compound	symmetry	case	functional	remark	result
Cu2Ga2TeSe3	C2	-	AMSET without the carriers' screening of phonons (r2SCAN's bands fitted to HSE06's, with spin-orbit coupling)	-	Seebeck coefficient with 10¹⁹ electrons per cm³ at 900 K by AMSET -187 μV/K; rate at which polar phonons scatter electrons in the pure crystal at 900 K 39.6 per ps; share of polar phonons in the pure crystal's scattering of electrons at 900 K 90 %; conductivity with 10¹⁹ electrons per cm³ at 900 K by AMSET 280 S/cm
Np2Ni3Si5	Ibam	-	DFT-r2SCAN	-	shear modulus 84 GPa; Young's modulus 210 GPa
ordered Ga0.5Al0.5N	Pna21	temperature: 600, bands: hse06, carriers: holes, doping: 19	AMSET without the carriers' screening of phonons (r2SCAN's bands fitted to HSE06's, with spin-orbit coupling)	-	Seebeck coefficient with 10¹⁹ holes per cm³ at 600 K by AMSET 474 μV/K; peak power factor with holes at 600 K by AMSET 10.5 μW/(cm K²); peak power factor with holes at 600 K by AMSET along the best axis 11.0 μW/(cm K²); ratio of the best axis's peak power factor with holes at 600 K by AMSET to the worst axis's at that doping 1.1; peak figure of merit with holes at 600 K for an assumed lattice 0.44
MgAlCrO4 spinel	Imma	-	r2SCAN+U	-	magnetic moment 0.00 μB/atom
ordered ScSe0.5S0.5	R-3m	spin-orbit: if heavy	DFT-r2SCAN	-	logarithmic mean energy of the phonons that couple in r2SCAN, with any correction for spin-orbit coupling 17.5 meV; London penetration depth without defects 63 nm; coherence length without defects in r2SCAN, with any correction for spin-orbit coupling 361 nm; spread of the superconducting gap over the Fermi surface in r2SCAN, with any correction for spin-orbit coupling 72 %; product of λ and the phonons' mean square energy in r2SCAN, with any correction for spin-orbit coupling 209 meV²
cuspidine-type Gd4Ga2O9	-	-	DFT-r2SCAN	-	bulk modulus 117 GPa
Ag2BeSiSe4	I-4	-	DFT-HSE06	-	calculated least direct gap 2.48 eV
Fe5Al4Si	C2/m	wavelength: 633, thickness: 10	r2SCAN, for the best-conducting or the mean polarisation	above a zero of ε1 at 0.97 eV that is too damped to count	energy of the lowest plasmon for the best-conducting or the mean polarisation 20.31 eV
Li2HgTl	P4/mmm	-	r2SCAN+rVV10	-	spin polarisation of the current, negative for the minority spin 0.00 %; root-mean-square Fermi velocity 12.79 10⁵ m/s; lowest plasma frequency of any direction 8.15 eV; resistivity times mean free path 9.4 10⁻¹⁶ Ω m²; resistivity times mean free path, along the best axis 9.2 10⁻¹⁶ Ω m²; resistivity times mean free path, along the worst axis 9.7 10⁻¹⁶ Ω m²
Zn2Ge3O8	P4332	-	strained cells' levels (r2SCAN, without spin-orbit coupling)	-	electrons' deformation potential 7.6 eV
ZnPdF6	R-3	-	DFT-HSE06	-	calculated least direct gap 3.92 eV
Cu2ZnSiTeSe3	Cm	-	DFT-r2SCAN	-	volume 22.4 Å³/atom
BiCo2O6	P-31m	-	PBEsol+DMFT at 600 K with no U on the anions, paramagnetic, from the conductivity under 0.5 eV	-	plasma energy of the conductivity under 0.5 eV by DMFT 2.89 eV
Nd2Zn2Ga3	Cmcm	-	DFT-r2SCAN	-	London penetration depth without defects in r2SCAN, with any correction for spin-orbit coupling 80 nm; coherence length without defects in r2SCAN, with any correction for spin-orbit coupling 3693 nm; product of λ and the phonons' mean square energy in r2SCAN, with any correction for spin-orbit coupling 78 meV²; logarithmic mean energy of the phonons that couple in r2SCAN, with any correction for spin-orbit coupling 12.9 meV
SrZnSb2	Pnma	-	r2SCAN+rVV10	-	density 5.96 g/cm³; energy above competing phases -13 meV/atom; cohesive energy 3.00 eV/atom; states at Fermi level 0.05 per eV per atom
ordered Mg0.5Zn0.5O	P3m1	-	Boltzmann equation in r2SCAN	-	share of the lattice thermal conductivity that is tunnelling between modes at 300 K by the Boltzmann equation in r2SCAN 0.24 %; ratio of the best direction's lattice thermal conductivity to the worst's at 300 K by the Boltzmann equation in r2SCAN 1.42; lattice thermal conductivity in its worst direction at 300 K by the Boltzmann equation in r2SCAN 36.09 W/(m K); mean width of the phonons, as a share of their frequency, at 300 K by the Boltzmann equation in r2SCAN 0.86 %; mean lattice thermal conductivity at 300 K by the Boltzmann equation in r2SCAN 46.25 W/(m K); mean lattice thermal conductivity in r2SCAN at 300 K in grains of 20 nm 12.34 W/(m K)